Simulation summary

hexagonal TbH3O3 (P63/m), (0001) surface, 8.8 Å film by DFT-HSE06 -> largest local spin magnetic moment μ_spin 5.894 μ_B
Ca2MnSnSe4 (P2/m) by DFT (LDA) -> largest local spin magnetic moment μ_spin 4.281 μ_B
VNbO4 (C2/c) by PBEsol+U -> largest local spin magnetic moment μ_spin 1.873 μ_B
Mn3Co7 (P4/mmm), (101) surface, 9.6 Å film by DFT-r2SCAN (remark: not the ground state) -> largest local spin magnetic moment μ_spin 3.810 μ_B